First-principles data

cubic SrTiO3 (Pm-3m), -1.5% biaxial strain in the (111) plane / PET-MAD-S 1.6 (machine-learned potential) / energy relative to the unstrained cell: 6.306 meV/atom / mean in-plane stress, positive in tension: -5.758 GPa
BaSrCa2Ti4O12 (I4/mmm), +3% biaxial strain in the (001) plane, other dimensions held / rigid-ion Morse (force field) / energy relative to the unstrained cell: 23.43 meV/atom / mean in-plane stress, positive in tension: 9.653 GPa
CHfSiO₆ (P1), (100) in-plane biaxial strain of +3%, no out-of-plane cell relaxation / PBEsol / energy relative to the unstrained cell: 16.89 meV/atom / mean in-plane stress, positive in tension: 7.539 GPa
CuNi4GaSe8 (F-43m), -0.75% biaxial strain in the (110) plane / MACE-MPA-0 (machine-learned potential) / energy relative to the unstrained cell: 0.795 meV/atom / mean in-plane stress, positive in tension: -0.892 GPa